Simulation summary

r2SCAN+rVV10 gives AgAu2F8 [P-1, #2] a ΔH_f of -1.2 eV atom⁻¹. r2SCAN meta-GGA gives Ag3Ga8 [Pm-3m] a ΔH_f of 0.1 eV atom⁻¹. r2SCAN meta-GGA predicts that Cu19Ge16 [P1] has a ΔH_f of 0.1 eV atom⁻¹. r2SCAN meta-GGA predicts that MgMnB14 [Imma, #74] has a ΔH_f of -0.1 eV atom⁻¹.